Calculated properties

Crystal & Space group & System & Method & Result \\
\hline
4H-SiC & P6$_{3}$mc, #186 & hydrogen interstitial (H$_{i}$) & r²SCAN & distance between H and its nearest neighbor C in the +1 charge state 1.12 angstrom \\
C & Fd-3m & H on C's site & r²SCAN & distance between H and its nearest neighbor C in the 0 charge state 1.07 angstrom; hydrogen displacement from the lattice site in the 0 charge state 0.58 angstrom; distance between H and its nearest neighbor C in the -1 charge state 1.08 angstrom; hydrogen displacement from the lattice site in the -1 charge state 0.58 angstrom \\